Calculations on a Mo(210) slab (Im-3m, cubic) (15.5 Å slab, relaxed in the 1×1 cell, cut between atomic planes 0.70 Å apart, for the Mo atom 1.24 Å below the outermost atom) with r2SCAN (remark: r2SCAN probably overstates the clean faces' magnetism) yield an outward relaxation relative to the bulk-terminated position of -0.04 Å, a magnitude of the lateral shift from the unrelaxed bulk position of 0.06 Å, a net Bader charge of -0.06 e and a nearest-neighbour Mo-Mo distance of 2.656 Å.
Calculations on a NiSi(110) slab (Pnma, orthorhombic) (MnP-type structure, axes b < a < c, 16.8 Å slab, relaxed in the 1×1 cell, a corrugated cut whose sides interlock by 0.40 Å, with Si outermost on both sides, for the Ni atom 0.46 Å below the outermost atom) with r2SCAN yield an outward relaxation relative to the bulk-terminated position of -0.23 Å, a magnitude of the lateral shift from the unrelaxed bulk position of 0.21 Å, a net Bader charge of -0.55 e and a minimum Ni-Si distance of 2.197 Å.
Calculations on a kink in the B step (close-packed, with a triangular microfacet) on the (111) surface of Ir (Fm-3m, cubic) (unreconstructed, from the vicinal (17 19 9) surface with kinks 12.2 Å apart and terraces 7.8 Å wide, for the Ir atom with 10 neighbours within 3.25 Å) with PBEsol yield a displacement u_⊥ from the bulk lattice site (normal to the vicinal plane, positive outwards) of 0.03 Å, an average bond length change relative to bulk of 0.1 % and a centroid of the occupied d-projected DOS with respect to E_F of -3.29 eV.
Calculations on a Ga2O3(111) slab (C2/m, monoclinic) (β-gallia-type structure, axes b < c < a, β = 104°, 17.9 Å slab, relaxed in the 1×1 cell, cut between atomic planes 1.16 Å apart, with O outermost on both sides, on one of the slab's two faces, for the Ga atom 0.88 Å below the outermost atom) with r2SCAN (remark: a lower structure may be missing) yield an outward relaxation relative to the bulk-terminated position of -0.34 Å, a magnitude of the lateral shift from the unrelaxed bulk position of 0.98 Å, a net Bader charge of 1.89 e and a minimum Ga-O distance of 1.782 Å.
With r2SCAN, we obtain for a MoC(10-10) slab (P-6m2, hexagonal) (WC-type structure, 17.7 Å slab, relaxed in the 1×1 cell, cut between atomic planes 1.68 Å apart, with C outermost on one side and Mo on the other, on the side cut with C outermost, for the Mo atom 0.59 Å below the outermost atom) an outward relaxation relative to the bulk-terminated position of 0.01 Å, a magnitude of the lateral shift from the unrelaxed bulk position of 0.00 Å, a net Bader charge of 1.47 e and a minimum Mo-C distance of 2.11 Å.